AgCdTaS4 in I222 / r2SCAN+rVV10 / net magnetization 0.00 μB/atom
lithium aluminum chloride LiAlCl4 in P2/c / r2SCAN+rVV10 / mass density 2.47 g/cm³ / cohesive energy per atom 3.67 eV atom⁻¹
potassium copper antimonide K2CuSb in Cmcm / DFT-r2SCAN / net magnetization 0.00 μB/atom
potassium tungsten oxide KW4O8 in I4/m / DFT-r2SCAN / atomic volume 11.3 Å^3/atom